{"formula": "aqueous [La(C2H7O7P2)(H2O)7]²⁺", "case": "capped square antiprismatic, singlet, ligand bound by 2 phosphoryl O, protonated at alcohol O and phosphoryl O ×3; ligand, in any protonation state: 1-hydroxyethane-1,1-diphosphonate", "xc": "B3LYP-D4/C-PCM with no outer waters", "shortest La–O(phosphoryl) bond length [angstrom]": 2.570, "maximum La–O_phosphoryl distance [angstrom]": 2.582, "length of the shortest La–OH₂ bond [angstrom]": 2.657, "longest La–O(H2O) bond [angstrom]": 2.698}